Simulation summary

When the V_{O} defect in Na2LuMoO4(PO4) (space group Ibca) (on the 16f position with (x, y, z) = (0.24, 0.01, 0.57)) is calculated with DD-RSH-CAM (remark: further charges may be stable), the ε(+2/+1) − Ev is 5.23 eV, the Ec − ε(+2/+1) is 2.96 eV, the ε(+1/0) − Ev is 5.83 eV and the Ec − ε(+1/0) is 2.36 eV.

We ran r2SCAN+rVV10 on the Vac_{P}⁰ defect in AgVP2S6 (space group P2/c) (P-rich conditions) (remark: ends as S on P's site beside a vacancy of S) and found that its defect formation energy (no ionic relaxation) is 5.51 eV and its net moment change is 1 μ_B.

When the Se_{As} defect in Cd2SiAs4 (space group Pnma) (multiplicity 4, Wyckoff letter c, fractional position 0.1, 0.25, 0.96) is calculated with r2SCAN with HSE06 band edges (remark: further charges may be stable), the ε(+1/0) − Ev is 0.76 eV and the Ec − ε(+1/0) is 0.02 eV.

We ran r2SCAN with HSE06 band edges on the H_{i} defect in Ba(PF6)F (space group P-1) (under the most favorable growth conditions for the defect) and found that its formation energy with the Fermi level at midgap is 1.36 eV.